DFT (r2SCAN) run on AuNSc3Zn2 [Fd-3m, cubic] finished: bulk modulus = 121 GPa